1. Ag2ZnSiS4 (space group Pmn21): DD-RSH-CAM computed electronic band gap 3.04 eV [expt.: Ag2ZnSiS4 (monoclinic, Pc): band gap 3.28 eV (direct)]
2. Be2HgZnSe4 (space group Cm): HSE06 computed electronic band gap 2.07 eV
3. Lu2RuNi3 (space group R-3m): HSE06 computed electronic band gap 0.00 eV
4. Cs2FBr (space group R-3m): MS2 computed electronic band gap 5.00 eV
5. Cs2Li2SnO4 (space group C2/m), on the lattice of Rb2Li2SnO4: HSE06 computed electronic band gap 4.94 eV
6. Ag2CuAsTe4 (space group I-4): HISS (remark: doubtful) computed electronic band gap 0.57 eV
7. InAl3SbAs3 (space group P3m1): HSE06 computed electronic band gap 1.21 eV
8. Co2Al2PbSi (space group Imma), on the lattice of Co2Al2SiGe: GGA-PBEsol computed electronic band gap 0.00 eV
9. chalcopyrite AgTlSe2, -2.25% biaxial strain in the (100) plane: AM05 computed electronic band gap 0.00 eV [expt.: unstrained AgTlSe2 (phase not stated): band gap 0.72 eV]
10. pyrite-type RuS2 (space group Pa-3), at 6 GPa: HSE06 computed electronic band gap 1.74 eV [expt.: RuS2 (laurite, Pa-3) at ambient pressure: band gap 1.4 eV (approximate value)]
11. TaAg2In (space group P4mm): r²SCAN computed electronic band gap 0.00 eV
12. SeO2 (space group Ima2): HSE06 computed electronic band gap 4.09 eV
13. AlGeSi6 (space group R3), on the lattice of SnGeSi6: HSEsol+SOC computed electronic band gap 0.00 eV
14. ordered Zr2As0.5P0.5 (space group Imma): LDA computed electronic band gap 0.00 eV
15. ilmenite-type ZnSiO3, at 2.5 GPa: GGA-PBEsol computed electronic band gap 4.03 eV
16. BaZnOS (space group P3m1): evGW@r²SCAN computed electronic band gap 4.09 eV [expt.: BaZnOS (orthorhombic): band gap 3.9 eV]
17. HfRu2Ge (space group P4/mmm): GAM computed electronic band gap 0.00 eV
18. SrPbSn2O6 (space group R3), +1.6% uniaxial strain along [0001]: LDA computed electronic band gap 2.51 eV
19. Ti2Pb (space group Cmcm): r²SCAN+SOC computed electronic band gap 0.00 eV
20. Ir2CuZn (space group P4mm), -0.75% uniaxial strain along [100]: vdW-DF2 computed electronic band gap 0.00 eV
21. ordered Ga0.125Al0.875As (space group P3m1): GGA-PBEsol computed electronic band gap 1.19 eV
22. Mn4Rh4Bi3Sb (space group P-43m): HSE03 computed electronic band gap 0.00 eV
23. ordered Sc0.5Al0.5N (space group Pmc21), +1.5% uniaxial strain along [010], other dimensions held: DD-r²SCANH computed electronic band gap 3.23 eV
24. AgInS2 (space group C2/m): GW (G0W0@HSE06) computed electronic band gap 2.31 eV [expt.: AgInS2 (chalcopyrite, I-42d): band gap 1.9 eV]